DFT-r2SCAN run on BaSr₂PbTe₄ (Cmmm, no. 65) finished: total magnetic moment per atom = 0.0 μB per atom
r²SCAN+U+rVV10 run on BeCo₂O₄ (Fd3̄m, no. 227) finished: total magnetic moment per atom = 0.0 μB per atom
DFT-r2SCAN run on Fe₂BeAs₂ (P2₁/m, no. 11) finished: total magnetic moment per atom = 0.0 μB per atom
r²SCAN+U run on BiCuO2 (P21/m) finished: total magnetic moment per atom = 0.0 μB per atom
DFT-r2SCAN run on SrLaGaSnO₆ (Pc, no. 7) finished: total magnetic moment per atom = 0.0 μB per atom
DFT-r2SCAN run on HfPtSi (F-43m) finished: total magnetic moment per atom = 0.0 μB per atom
DFT-r2SCAN run on Sr₄Be₂GeSi₃O₁₄ (Cm, no. 8) finished: total magnetic moment per atom = 0.0 μB per atom
DFT-r2SCAN run on Li2CaO (P4/nmm) finished: total magnetic moment per atom = 0.0 μB per atom
DFT-HSE06 run on GeAs (Pnnm) finished: total magnetic moment per atom = 0.0 μB per atom
HSEsol run on YTa₂O₅N (Pc, no. 7) finished: total magnetic moment per atom = 0.0 μB per atom
r²SCAN+rVV10 run on PbGe₄Te₅ (R3m, no. 160) finished: total magnetic moment per atom = 0.0 μB per atom
DFT-r2SCAN run on Ni₄(SeO₃)₂ClF₃ (Pc, no. 7) finished: total magnetic moment per atom = 0.0 μB per atom
DFT-r2SCAN run on Li₂O₂ (Pbca, no. 61) finished: total magnetic moment per atom = 0.0 μB per atom
r²SCAN+U run on LaCrO₄ (I4₁/amd, no. 141) finished: total magnetic moment per atom = 0.0 μB per atom
r²SCAN+rVV10 run on Be2NOF5 (P212121) finished: total magnetic moment per atom = 0.0 μB per atom
r²SCAN+U run on LiPdCrO₄ (P4₁22, no. 91) finished: total magnetic moment per atom = 0.0 μB per atom
r²SCAN+U run on K₃Ni₂O₄ (Cmcm, no. 63) (remark: the magnetic order is undecided) finished: total magnetic moment per atom = 0.1 μB per atom
OFR2 run on Mn₂OsN (P6̄m2, no. 187) finished: total magnetic moment per atom = 0.0 μB per atom
HSE06+D3 run on YRhSe₂S (Pnma, no. 62) finished: total magnetic moment per atom = 0.0 μB per atom
DFT-HSE06 run on Te₂O₅ (P2₁, no. 4) finished: total magnetic moment per atom = 0.0 μB per atom
DFT-r2SCAN run on Ho₆ReO₁₂ (P2₁/c, no. 14) (remark: 4f moments left out; the magnetic order is undecided) finished: total magnetic moment per atom = 0.1 μB per atom
DFT-r2SCAN run on SnGe₂Si₅ (R3̄m, no. 166) finished: total magnetic moment per atom = 0.0 μB per atom
DFT-r2SCAN run on Li₂TiO₂ (P31m, no. 157) finished: total magnetic moment per atom = 0.0 μB per atom
r²SCAN+rVV10 run on HgGeTe (P3m1) finished: total magnetic moment per atom = 0.0 μB per atom